Simulation summary

| Formula | Space group | System | Method | Result |
|---|---|---|---|---|
| WTi2C2Si | P63/mmc | - | PBEsol | near-Fermi-level density of states (DOS, window half-width ≈ 0.4 eV) 0.476 states/eV per atom; Hill shear modulus 139.5 GPa; isotropic Young's modulus in the Voigt–Reuss–Hill (VRH) scheme 346.1 GPa; C11 384.0 GPa; C12 119.5 GPa; C13 161.9 GPa |
| Sn₂RbCsO₃ | R3̄m, #166 | under an applied pressure of 6 GPa | r2SCAN-L | computed minimum direct band gap 0.803 eV |